{"formula": "HfB2", "sg": "P6/mmm", "case": "C migration by the interstitial mechanism", "xc": "RPBE on rescaled r2SCAN geometries", "remark": "not checked against measurements", "migration barrier for diffusion within the (001) plane (without zero-point energy) [eV]": 1.29, "migration barrier for diffusion within the (001) plane (with zero-point energy from r2SCAN) [eV]": 1.24}
{"formula": "MoSi2", "sg": "I4/mmm, #139", "case": "sulfur diffusing interstitially", "xc": "r2SCAN", "remark": "not checked against measurements", "migration barrier for diffusion within the (001) plane (without zero-point energy) [eV]": 1.07, "migration barrier for diffusion within the (001) plane (with zero-point energy) [eV]": 1.06}